First-principles data

Crystal & Space group & Case & Functional & Remark & top zone-centre optical mode [1/cm] \\
\hline
Nb2WMo & #225 & - & HSE06 hybrid DFT & without LO-TO splitting & 252 \\
Nb3SeS8 & #12 & - & rVV10 & without LO-TO splitting & 352 \\
Ba2ZnCd & #225 & - & DFT (PBEsol) & without LO-TO splitting & 95 \\
CuBS2 & I-42d & +1% uniaxial strain along [110], other dimensions held & DFT (PBEsol) & without LO-TO splitting & 656 \\